DFT results

Formula; Space group; Method; Result
CaCd3I8; R-3m; r²SCAN+rVV10; "main component V_zz of the EFG tensor at Ca 0.095 ×10²¹ V/m²; EFG asymmetry parameter η at the Ca site 0.00; modulus of the calcium nuclear quadrupole coupling e²Qq/h 0.094 MHz; highest Ca NQR frequency 0.020 MHz; main component V_zz of the EFG tensor at Cd -0.63 ×10²¹ V/m²; EFG asymmetry parameter η at the Cd site 0.04"
C14H18N2O3S; P-1; r²SCAN + spin-orbit coupling; "energy separation of the spin-split valence bands 0.00 meV; α (VB spin splitting) 0.00 eV Å; conduction band spin-splitting energy 0.00 meV; conduction band spin splitting parameter α_c 0.00 eV Å"
LaMgNiFeO6; Pc, #7; r²SCAN+U; "logarithmic volume derivative of the magnetic moment 0.38; bulk modulus B 170 GPa"
La2OCl3; C2/m, #12; r²SCAN+rVV10; "m*_DOS (electrons) 8.9 m₀; effective density of states for electrons at T = 300 K 6.7e+20 cm⁻³; E_CB2 − E_CB1 0.01 eV; hole effective mass m_h* 24 m₀; valence band DOS mass 12 m₀; effective density of states in the valence band at 300 K 1.1e+21 cm⁻³"
Rb3MgMn2F9; P-3m1, #164; hybrid DFT (HSE06); largest unsigned sphere-projected magnetic moment among manganese sites 4.28 Bohr magnetons
TiRuRhSb; I-4m2, #119; DFT (r2SCAN); cell volume per atom 15.5 A^3/atom
TlTbSe2; R-3m, #166; r²SCAN+rVV10 shifted to the HSE06 gap; "refractive index for 589 nm light polarised normal to the c axis 2.99; refractive index for 589 nm light polarised parallel to the c-axis 3.11"
MgZr4InN2; P-6m2, #187; DFT (r2SCAN); calculated energy band gap 0.00 eV
CsPaTe2Cl; P21/m, #11; r²SCAN+rVV10; "m*_DOS (electrons) 12 m₀; effective density of states for electrons at T = 300 K 1e+21 cm⁻³; energy offset of the next same-spin conduction band 0.07 eV; valence band DOS mass 20 m₀; effective density of states in the valence band at 300 K 2.3e+21 cm⁻³; energy separation to the next valence band of the same spin 0.05 eV"
SrSn(SO4)2; P-3; r²SCAN + spin-orbit coupling; "energy separation of the spin-split valence bands 0.00 meV; α (VB spin splitting) 0.00 eV Å; conduction band spin-splitting energy 0.00 meV; conduction band spin splitting parameter α_c 0.00 eV Å"
RaMoO3; P4/mmm; hybrid DFT (HSE06); calculated energy band gap 0.00 eV
Y2Ag2Te3S; Cm, #8; r²SCAN + spin-orbit coupling; "energy separation of the spin-split valence bands 3 meV; α (VB spin splitting) 0.21 eV Å; conduction band spin-splitting energy 2 meV; conduction band spin splitting parameter α_c 0.14 eV Å"
BaTa2N4; Cc; DFT (r2SCAN); "number of electrons in occupied 5p states per Ba atom 6.0; Ba 5p-band center vs. VBM (occupied states) -11.50 eV; number of electrons in occupied 5d states per Ta atom 2.8; Ta 5d-band center vs. VBM (occupied states) -2.94 eV; number of electrons in occupied 2p states per N atom 4.2; N 2p-band center vs. VBM (occupied states) -2.06 eV"
CaGaN; P4/nmm, #129; DFT (r2SCAN); "ħω_p 4.23 eV; rms Fermi velocity ⟨v_F²⟩^(1/2) 8.81 ×10⁵ m/s; ρ·λ 25.2 ×10⁻¹⁶ Ω m²; minimum plasma energy ħω_p 1.94 eV; largest principal plasma frequency 4.99 eV; electrical resistivity times electron mean free path (ρ·λ) for transport along the best axis 18.4 ×10⁻¹⁶ Ω m²"
Tl4InBr7; C2/m, #12; r²SCAN+rVV10; ΔE(VB1–VB2) 0.28 eV
Ba3Rh2O9; R-3c, #167; r²SCAN shifted to the HSE06 gap; "n(0) 2.60; high-frequency dielectric constant 6.74; real part of the complex refractive index at 589 nm 3.33; double refraction at long wavelengths 0.047; Δn at 589 nm 0.469; energy at which direct absorption first reaches 1 per micrometre 2.20 eV"
HfGe2F8; C2/m, #12; hybrid DFT (HSE06); "calculated lowest direct bandgap 6.21 eV; calculated E_g (with SOC) 6.07 eV; calculated smallest same-k valence-to-conduction gap with SOC 6.20 eV"
ZnHfTeO6; P-31c; DFT (r2SCAN); ΔE(VB1–VB2) 0.00 eV
Rb2Hg3UBr6; C2/m, #12; r²SCAN+rVV10; "U–Br nearest-neighbor distance 2.77 Å; distance between nearest mercury atoms 3.33 Å; Rb–Br nearest-neighbor distance 3.43 Å"
Th6As2P3S; C2/m; r²SCAN+rVV10; "main component V_zz of the EFG tensor at As -0.83 ×10²¹ V/m²; EFG asymmetry parameter η at the As site 0.63; modulus of the arsenic nuclear quadrupole coupling e²Qq/h 6.24 MHz; highest As NQR frequency 3.32 MHz; main component V_zz of the EFG tensor at S 0.45 ×10²¹ V/m²; EFG asymmetry parameter η at the S site 0.93"
K4Pd(PO4)2; C2/m, #12; hybrid DFT (HSE06); calculated energy band gap 4.05 eV
C6H18HgMnN4Sb2Se5; P-1, #2; r²SCAN+rVV10; magnetic moment per atom 0.00 μB/atom
K2AgGeBr5; Cmc21, #36; r²SCAN+rVV10; "mean Bader charge on potassium atoms 0.85 e; mean Bader charge on silver atoms 0.44 e; mean Bader charge on germanium atoms 1.01 e; mean Bader charge on bromine atoms -0.63 e"
Zr3AgC; Cmcm; DFT (r2SCAN); ρ × λ (worst axis) 23.1 ×10⁻¹⁶ Ω m²
Na2LiTiCl6; P1, #1; r²SCAN+U shifted to the HSE06 gap; "energy at which direct absorption first reaches 1 per micrometre 2.88 eV; calculated offset of the absorption onset above the band gap 0.11 eV; energy at which direct absorption first reaches 10 per micrometre 4.65 eV; 589 nm absorption coefficient due to k-conserving transitions 0.00 per μm; limiting efficiency of a 0.5-micrometre-thick solar cell based on the direct absorption spectrum 2.2 %"
BaNiGa2; Cmcm, #63; DFT (r2SCAN); E_form -0.47 eV/atom
Tl2Mn2TiTe6; C2/m; r²SCAN+rVV10; magnetic moment per atom 0.74 μB/atom
NaCuPS4; I4/mcm; DFT (r2SCAN); magnetic moment per atom 0.00 μB/atom
Sc8CuC4; I4/m, #87; DFT (r2SCAN); "mean Bader charge on scandium atoms 1.46 e; mean Bader charge on copper atoms -2.10 e; mean Bader charge on carbon atoms -2.39 e"
LaScSi4; Pbam, #55; DFT (r2SCAN); "unscreened Drude ħω_p 2.98 eV; minimum principal-axis bare plasma energy ħω_p,min 2.32 eV; energy of the lowest plasmon mode 14.98 eV; localized surface plasmon resonance quality factor −ε_1/ε_2 at 633 nm 0.33; percentage of solar radiation absorbed by an opaque slab 36 %; visible light transmission (VLT) through a 10 nm film 22 %"
Ca6MgIn; I4/mmm, #139; DFT (r2SCAN); "reflectance (λ = 450 nm) 46 %; reflectance (λ = 550 nm) 59 %; reflectance (λ = 633 nm) 73 %; reflectance (λ = 650 nm) 74 %"
Lu3BiO3; C2/m, #12; DFT (r2SCAN); elastic tensor component C46 0.8 GPa